| Crystal | Symmetry | Theory | Inversion energy by r2SCAN (negative if inverted) [eV] |
|---|---|---|---|
| TlSbTe<sub>2</sub> | R-3m | r²SCAN with spin-orbit coupling | -0.06 |